Calculated properties

Bi3RhO7(001) [C2221] (Bi2O3-terminated, with 2 O beneath) was studied in r²SCAN, where its vacuum work function equals 4.65 eV.